{"compound": "HCHO on clean Rh(111)", "system": "coverage 1.01 per nm², intact", "method": "vdW-DF2", "shortest bond from adsorbate C to surface Rh [angstrom]": 2.14}